{"formula": "Hf3IrAl3Si2", "sg": "P-62m", "case": "(10-10) surface, 22.7 Å film", "xc": "r2SCAN", "surface energy [J/m²]": 1.58}
{"formula": "Nb2V3Al", "sg": "P63/mmc", "case": "(10-10) slab, 12.7 Å film", "xc": "SG4", "remark": "doubtful: it includes the strain energy of another functional's geometry", "surface energy [J/m²]": 2.86}
{"formula": "PdIn2", "sg": "Fddd", "case": "(010) surface, 12.3 Å film", "xc": "vdW-DF3-opt2", "remark": "doubtful: it includes the strain energy of another functional's geometry", "surface energy [J/m²]": 0.91}
{"formula": "AuAsTe", "sg": "P-1", "case": "(001) slab, 12.1 Å film", "xc": "MS-PBEl", "remark": "doubtful: it includes the strain energy of another functional's geometry", "surface energy [J/m²]": 0.14}
{"formula": "ZrIrCoZn", "sg": "F-43m", "case": "(110) slab, 4.3 Å film", "xc": "r2SCAN", "surface energy [J/m²]": 1.90}
{"formula": "Zr3NbC2N2", "sg": "P-6m2", "case": "(11-20) slab, 4.8 Å film", "xc": "PET-OMat-S (machine-learned potential)", "surface energy [J/m²]": 2.48}
{"formula": "Ag3BrI2", "sg": "Imm2", "case": "(010) slab, 13.5 Å film", "xc": "PBEsol", "surface energy [J/m²]": 0.09}
{"formula": "MoRh2Cu", "sg": "I4/mmm", "case": "(100) slab, 7.7 Å film", "xc": "MACE-MPA-0 (machine-learned potential)", "surface energy [J/m²]": 2.34}
{"formula": "SrRuSb2", "sg": "P4/nmm", "case": "(100) surface, 4.4 Å film", "xc": "PET-OMAD-S (machine-learned potential)", "surface energy [J/m²]": 0.82}
{"formula": "CaNiGe", "sg": "P4/nmm", "case": "(100) slab, 10.3 Å film", "xc": "HISS", "remark": "doubtful: it includes the strain energy of another functional's geometry", "surface energy [J/m²]": 0.92}
{"formula": "BaMg2O3", "sg": "Immm", "case": "(100) slab, 5.3 Å film", "xc": "HSE06", "surface energy [J/m²]": 1.36}
{"formula": "ordered Mg1.5Zn1.5La", "sg": "R3m", "case": "(11-20) slab, 10.0 Å film", "xc": "PBEsol", "surface energy [J/m²]": 0.98}